First-principles data

crystal	space group	system	method	VBM depth below vacuum [eV]
tetragonal Lu$_2$Si$_2$O$_7$	P4$_1$2$_1$2	(001)-oriented surface	DFT-r2SCAN	6.00